Simulation summary

orthorhombic AlB<sub>2</sub>N<sub>3</sub> (space group Fmm2); rVV10; theoretical energy band gap: 2.96 eV
rhombohedral ZrFeO<sub>3</sub> (space group R-3); SevenNet-0 (machine-learned potential) (remark: not the ground state); B<sub>0</sub>: 129 GPa
SnGeSb<sub>4</sub>Te<sub>8</sub>, 2D form; HSE06@PBE (remark: doubtful); electron affinity χ: 4.78 eV
tetragonal In<sub>2</sub>SbBi (space group P4mm), at 3 GPa; optB86b-vdW (remark: doubtful); DOS at the Fermi level: 0.326 states/eV per atom; mean carrier speed at the Fermi energy: 6.998 10⁵ m/s
tetragonal ZnFeMn<sub>2</sub>C (space group P4/mmm); DFT (PBE); cell length a: 3.880 Å; cell length c: 3.755 Å; volumetric mass density: 7.144 g/cm³; mean NN distance: 2.067 Å; shortest C–X distance (X in the first shell): 1.877 Å; longest C–X distance (X = first-shell neighbor): 1.940 Å
trigonal GaIn<sub>3</sub>Se<sub>3</sub>S (space group P3m1), +3% biaxial strain in the (0001) plane; PET-MAD-S 1.6+D3(BJ) (machine-learned potential); total energy per atom referenced to zero strain: 13.56 meV/atom; average of the two in-plane principal stresses (tension taken as positive): 2.517 GPa
monoclinic NiFe<sub>5</sub> (space group C2/m), +2.4% uniaxial strain along [010]; MEAM (force field); total energy per atom referenced to zero strain: 1.679 meV/atom; stress along the uniaxial loading direction (positive for tension): 1.845 GPa
AlMoB MAB phase, at 15 GPa; SCAN; density of states N(E) averaged over approximately E<sub>F</sub> ± 0.2 eV: 0.201 states/eV per atom